Formula, System, Method, Remark, Zero phonon line (electron capture at charge +2) [eV], Relaxation energy (electron capture at charge +2) [eV], Emission width at 300 K (electron capture at charge +2) [eV]
rhombohedral MoS2, aluminum at an interstitial site, r2SCAN+rVV10 with HSE06 band edges, a lower state may be missing, 0.91, 0.03, 0.10